NH2 adsorbed on bare NiAl(110), coverage 1.08 per nm², intact / rev-vdW-DF2 / shortest interfacial N-Al bond, adsorbate N to substrate Al: 1.92 Å
aniline adsorbed on amorphous Al2O3 with 7.2 OH per nm², non-dissociative adsorption, θ = 0.90 nm⁻² / r²SCAN+rVV10 (remark: one small patch, and a learned potential made the glass; the surface is metastable, as it has a lower form) / shortest interfacial N-Al bond, adsorbate N to substrate Al: 2.11 Å / largest Δd(C-N) on adsorption: 0.046 Å / largest Δd(N-H) on adsorption: 0.012 Å / largest adsorption-induced change in C-C bond length: -0.010 Å